Computed values

With hybrid DFT (HSE06), we obtain for Zr4CuNi [I422] a theoretical band gap of 0.00 eV.